| crystal | case | functional | Sb–N distance (bond broken in the reaction) [angstrom] | Mayer bond order (MBO) of the Sb–N bond cleaved during the reaction | H–O distance (bond broken in the reaction) [angstrom] | Mayer bond order (MBO) of the H–O bond cleaved during the reaction | Sb–O distance (bond formed in the reaction) [angstrom] | antimony-oxygen bond order from Mayer analysis for the bond that the reaction forms |
|---|---|---|---|---|---|---|---|---|
| the product complex of the gas-phase protolysis Sb(N(CH3)2)3 + CH3OH → Sb(N(CH3)2)2(CH3O) + HN(CH3)2 | singlet | ωB97X-D3(BJ) | 2.67 | 0.16 | 2.57 | 0.00 | 1.99 | 0.79 |